Simulation summary

DFT (LDA) run on Ca2SnO4 (space group P21/m), at 4 GPa finished: computed bandgap = 2.48 eV; vs observed: Ca2SnO4 (Pbam) at ambient pressure: band gap 5.05 eV